Q: What does rev-vdW-DF2 give for the surface reaction W(CH3)Br_ads → WBr_ads + CH3_ads over W(110) (remark: this method puts whole depositions too far uphill)?
A: The reaction energy at infinite separation of the adsorbed species is 0.17 eV.